Computed values

Formula; Symmetry; Functional; Result
C20H22N2O10; P-1, #2; r2SCAN with spin–orbit coupling; "spin splitting ΔEVB 0.00 meV; spin-splitting parameter α of the valence band 0.00 eV Å; SOC-induced conduction-band spin splitting 0.00 meV; spin-splitting coefficient α for conduction electrons 0.00 eV Å"
UPb2Na2S6; C2/m, #12; r2SCAN with spin–orbit coupling; "spin splitting ΔEVB 0.00 meV; spin-splitting parameter α of the valence band 0.00 eV Å; SOC-induced conduction-band spin splitting 0.00 meV; spin-splitting coefficient α for conduction electrons 0.00 eV Å"
MoCs2S4; Pnma, #62; r2SCAN with spin–orbit coupling; "spin splitting ΔEVB 0.00 meV; spin-splitting parameter α of the valence band 0.00 eV Å; SOC-induced conduction-band spin splitting 0.00 meV; spin-splitting coefficient α for conduction electrons 0.00 eV Å"
Rb5AuBr4; I4/mmm; r2SCAN with spin–orbit coupling; "spin splitting ΔEVB 0.00 meV; spin-splitting parameter α of the valence band 0.00 eV Å; SOC-induced conduction-band spin splitting 0.00 meV; spin-splitting coefficient α for conduction electrons 0.00 eV Å"
Ba8AuP5; I-4; r2SCAN with spin–orbit coupling; "spin splitting ΔEVB 18 meV; SOC-induced conduction-band spin splitting 90 meV"
Ag2CeSrBr8; P-1, #2; r2SCAN with spin–orbit coupling; "spin splitting ΔEVB 0.00 meV; spin-splitting parameter α of the valence band 0.00 eV Å; SOC-induced conduction-band spin splitting 0.00 meV; spin-splitting coefficient α for conduction electrons 0.00 eV Å"
C14H12Fe2N2O6; P21/c; r2SCAN with spin–orbit coupling; "spin splitting ΔEVB 0.00 meV; spin-splitting parameter α of the valence band 0.00 eV Å; SOC-induced conduction-band spin splitting 0.00 meV; spin-splitting coefficient α for conduction electrons 0.00 eV Å"
CeK2S3; C2/m, #12; r2SCAN with spin–orbit coupling; "spin splitting ΔEVB 0.00 meV; spin-splitting parameter α of the valence band 0.00 eV Å; SOC-induced conduction-band spin splitting 0.00 meV; spin-splitting coefficient α for conduction electrons 0.00 eV Å"
Ga2InN3; Cmc2_1, #36; r2SCAN with spin–orbit coupling; "spin splitting ΔEVB 0.00 meV; SOC-induced conduction-band spin splitting 0.00 meV"
CsRb2Tl3F6; C2/m; r2SCAN with spin–orbit coupling; "spin splitting ΔEVB 0.00 meV; spin-splitting parameter α of the valence band 0.00 eV Å; SOC-induced conduction-band spin splitting 0.00 meV; spin-splitting coefficient α for conduction electrons 0.00 eV Å"
KCa12Si4O26S2F; R-3m, #166; r2SCAN with spin–orbit coupling; "spin splitting ΔEVB 0.00 meV; spin-splitting parameter α of the valence band 0.00 eV Å; SOC-induced conduction-band spin splitting 0.00 meV; spin-splitting coefficient α for conduction electrons 0.00 eV Å"
NaNH3I; P2_1/m, #11; r2SCAN with spin–orbit coupling; "spin splitting ΔEVB 0.00 meV; spin-splitting parameter α of the valence band 0.00 eV Å; SOC-induced conduction-band spin splitting 0.00 meV; spin-splitting coefficient α for conduction electrons 0.00 eV Å"
SnSrF6; P312, #149; r2SCAN with spin–orbit coupling; "spin splitting ΔEVB 26 meV; SOC-induced conduction-band spin splitting 0.00 meV"
YBaBSe4; P2_1/m, #11; r2SCAN with spin–orbit coupling; "spin splitting ΔEVB 0.00 meV; spin-splitting parameter α of the valence band 0.00 eV Å; SOC-induced conduction-band spin splitting 0.00 meV; spin-splitting coefficient α for conduction electrons 0.00 eV Å"
CdGe(PO4)2; C2/m; r2SCAN with spin–orbit coupling; "spin splitting ΔEVB 0.00 meV; spin-splitting parameter α of the valence band 0.00 eV Å; SOC-induced conduction-band spin splitting 0.00 meV; spin-splitting coefficient α for conduction electrons 0.00 eV Å"
OsSe2; C2/m; r2SCAN with spin–orbit coupling; "spin splitting ΔEVB 0.00 meV; spin-splitting parameter α of the valence band 0.00 eV Å; SOC-induced conduction-band spin splitting 0.00 meV; spin-splitting coefficient α for conduction electrons 0.00 eV Å"
ordered Na0.5Li0.5O; P6_3/mmc, #194; r2SCAN with spin–orbit coupling; "spin splitting ΔEVB 0.00 meV; spin-splitting parameter α of the valence band 0.00 eV Å; SOC-induced conduction-band spin splitting 0.00 meV; spin-splitting coefficient α for conduction electrons 0.00 eV Å"
InNa3Cl6; P-31c, #163; r2SCAN with spin–orbit coupling; "spin splitting ΔEVB 0.00 meV; spin-splitting parameter α of the valence band 0.00 eV Å; SOC-induced conduction-band spin splitting 0.00 meV; spin-splitting coefficient α for conduction electrons 0.00 eV Å"
CsOH·3H2O; P21/c; r2SCAN with spin–orbit coupling; "spin splitting ΔEVB 0.00 meV; spin-splitting parameter α of the valence band 0.00 eV Å; SOC-induced conduction-band spin splitting 0.00 meV; spin-splitting coefficient α for conduction electrons 0.00 eV Å"
BaGa2Sb2O7; R32; r2SCAN with spin–orbit coupling; "spin splitting ΔEVB 0.00 meV; SOC-induced conduction-band spin splitting 9 meV"
ZnV2O6; Pbcn; r2SCAN with spin–orbit coupling; "spin splitting ΔEVB 0.00 meV; spin-splitting parameter α of the valence band 0.00 eV Å; SOC-induced conduction-band spin splitting 0.00 meV; spin-splitting coefficient α for conduction electrons 0.00 eV Å"
Pt4Ti3Sb4; I-42m, #121; r2SCAN with spin–orbit coupling; "spin splitting ΔEVB 0.00 meV; SOC-induced conduction-band spin splitting 0.00 meV"
NbYCa2O6; P2_1/c, #14; r2SCAN with spin–orbit coupling; "spin splitting ΔEVB 0.00 meV; spin-splitting parameter α of the valence band 0.00 eV Å; SOC-induced conduction-band spin splitting 0.00 meV; spin-splitting coefficient α for conduction electrons 0.00 eV Å"
Mg2CdZnO4; I-42m; r2SCAN with spin–orbit coupling; "spin splitting ΔEVB 0.00 meV; SOC-induced conduction-band spin splitting 0.00 meV"